Task: estimate the r2SCAN result for Ta4InC2S [P-6m2, no. 187].
Answer: states at Fermi level with spin-orbit coupling 0.33 per eV per atom

Task: estimate the r2SCAN result for Sr2CaPd6PtB2 [R-3m].
Answer: states at Fermi level with spin-orbit coupling 0.16 per eV per atom

Q: What does r2SCAN give for intermetallic Y6IrCu2 [Immm, no. 71]?
A: The states at Fermi level with spin-orbit coupling is 0.83 per eV per atom and the cohesive energy with spin-orbit coupling is 4.61 eV/atom.

Q: What does r2SCAN give for Au2GeBi [R3m]?
A: The states at Fermi level with spin-orbit coupling is 0.43 per eV per atom.

Q: What does r2SCAN+rVV10 give for AcAlI (actinium aluminum iodide) [P-3m1, no. 164]?
A: The states at Fermi level with spin-orbit coupling is 0.31 per eV per atom.

Task: estimate the r2SCAN result for intermetallic Ta7Mo [Cmmm, no. 65].
Answer: states at Fermi level with spin-orbit coupling 1.13 per eV per atom

Q: What does r2SCAN+U give for A-site-ordered perovskite BiCu3Mn4O12?
A: The states at Fermi level with spin-orbit coupling is 0.14 per eV per atom.

Q: What does r2SCAN give for Gd5Ir2 [C2/c]?
A: The states at Fermi level with spin-orbit coupling is 0.76 per eV per atom.